DFT results

We ran HSE06 on r2SCAN geometries on an O atom (bonded to 4 In at 2.12 to 2.23 Å) in amorphous InGaO_x (In/Ga = 2/1) (defect-free, quenched sample 5) (remark: such values missed their lab check; a learned potential made the glass; the sign means little, as η is near 1) and found that its C_Q(¹⁷O) is -1.64 MHz. When an O atom (bonded to 1 In, 1 Ga and 2 Zn; to 1 In, 1 Ga and 1 Zn without the defect; 3.56 Å from the defect) at interstitial H (charge -1; as H on metal; nearest metals Ga at 1.6 Å, In at 2.6 Å, Ga at 2.7 Å, Zn at 2.7 Å and Ga at 2.8 Å) in a-In–Ga–Zn–O with cation ratio In:Ga:Zn = 2:1:1 is calculated with LAK on r2SCAN geometries (remark: such values missed their lab check; a learned potential made the glass; usually not the lowest form at this charge), the C_Q(¹⁷O) is -2.05 MHz. When an O atom (bonded to 2 In and 1 Ga; to 3 In and 1 Ga without the defect; 2.66 Å from the defect) at an O vacancy with one H 3.6 Å away (charge -1; as H on metal; the missing O was bonded to 2 In, 1 Ga and 1 Zn; the metals nearest to the vacant site are Zn at 1.8 Å, In at 1.8 Å, Zn at 2.5 Å, In at 2.7 Å and In at 3.5 Å) in a-In–Ga–Zn–O with cation ratio In:Ga:Zn = 4:1:1 is calculated with HSE06 on r2SCAN geometries (remark: such values missed their lab check; a learned potential made the glass; it may ionize in a larger cell; metals trap two of the electrons, and in HSE06 such forms are almost never as stable as charge +1), the C_Q(¹⁷O) is 3.84 MHz. When an O atom (bonded to 2 In, 1 Ga and 1 Zn; 2.06 Å from the defect) at an O vacancy with one H 4.2 Å away (charge -1; as H on metal; the missing O was bonded to 2 In, 1 Ga and 1 Zn; the metals nearest to the vacant site are In at 1.6 Å, In at 2.0 Å, Zn at 2.2 Å, Ga at 3.3 Å and Ga at 3.4 Å) in amorphous InGaZnO4 is calculated with DFT (r2SCAN) (remark: such values missed their lab check; a learned potential made the glass; metals trap two of the electrons, and in HSE06 such forms are almost never as stable as charge +1), the C_Q(¹⁷O) is 1.85 MHz and the quadrupole asymmetry parameter η is 0.40. When an O atom (bonded to 2 Ga and 2 Zn; 3.07 Å from the defect) at an O vacancy (charge 0; the missing O was bonded to 2 Ga and 2 Zn; nearest metals Ga at 1.5 Å, Zn at 1.6 Å, Zn at 2.3 Å, Ga at 2.7 Å and Ga at 3.5 Å) in amorphous In-Ga-Zn oxide (In:Ga:Zn = 1:3:6) is calculated with HSE06 on r2SCAN geometries (remark: such values missed their lab check; a learned potential made the glass), the C_Q(¹⁷O) is -2.04 MHz. We ran LAK on r2SCAN geometries on an O atom (bonded to 3 In and 1 Zn; 3.48 Å from the defect) at interstitial H (charge +1; as a hydroxyl; nearest metals Zn at 2.4 Å, In at 2.5 Å, Zn at 2.7 Å, In at 2.7 Å and Ga at 3.0 Å) in amorphous In-Ga-Zn oxide (In:Ga:Zn = 2:1:3) (remark: such values missed their lab check; a learned potential made the glass; includes a lasting rearrangement of the glass) and found that its C_Q(¹⁷O) is 3.20 MHz. We ran HSE06 on r2SCAN geometries on an O atom (bonded to 3 In; to 4 In without the defect; 3.61 Å from the defect) at interstitial H (charge -1; as a hydroxyl; nearest metals In at 2.5 Å, In at 2.6 Å, Ga at 2.6 Å, In at 2.6 Å and In at 2.8 Å) in a-In–Ga–Zn–O with cation ratio In:Ga:Zn = 3:2:1 (remark: such values missed their lab check; a learned potential made the glass; it may ionize in a larger cell; metals trap two of the electrons, and in HSE06 such forms are almost never as stable as charge +1) and found that its C_Q(¹⁷O) is 4.23 MHz. When an O atom (bonded to 3 In and 1 Zn at 1.88 to 2.19 Å) in a-In–Ga–Zn–O with cation ratio In:Ga:Zn = 3:1:1 (defect-free, quenched sample 8) is calculated with DFT (r2SCAN) (remark: such values missed their lab check; a learned potential made the glass; the sign means little, as η is near 1), the C_Q(¹⁷O) is -1.44 MHz and the quadrupole asymmetry parameter η is 0.91.